Calculated properties

| crystal | theory | remark | result |
|---|---|---|---|
| HfSi (110) deposited on AgAuF4 (110) | r2SCAN+rVV10 | - | minimum interfacial distance 1.68 Å; interface dipole Δ -1.88 eV |
| NbSi2 (10-11) deposited on KLuS2 (0001) | r2SCAN+rVV10 | this method failed a lab check: work of separation | work of separation W_sep 0.35 J m-2 |
| Ni3P (110) deposited on BaZrO3 (100) | r2SCAN+rVV10 | - | minimum interfacial distance 2.03 Å; interface dipole Δ 1.66 eV |
| NiZn/Ge (001) metal-semiconductor junction | r2SCAN with HSE06 band edges | this method failed its lab check | ΦBn 0.59 eV; ΦBp 0.07 eV |
| TiB/SiGe (001) metal-semiconductor junction | DFT (r2SCAN) | - | interfacial energy σ 1.25 J m-2 |
| InAs (110) contacted by CoSi2 (110) | r2SCAN+rVV10 with HSE06 band edges | this method failed a lab check: a barrier's change between two metals on one substrate | ΦBn -0.28 eV; ΦBp 0.58 eV |
| ZnTe (110)/InGaAs2 (100) [zincblende (110)] heterointerface | r2SCAN+rVV10 with dielectric-dependent hybrid r2SCAN band edges | not checked against measurements | VBM of ZnTe relative to InGaAs2 -0.34 eV; CBM of ZnTe relative to InGaAs2 1.37 eV |
| InS (100)/Ta3N5 (001) heterointerface | r2SCAN+rVV10 with HSE06 band edges | - | VBM of InS relative to Ta3N5 -1.85 eV; CBM of InS relative to Ta3N5 -2.20 eV |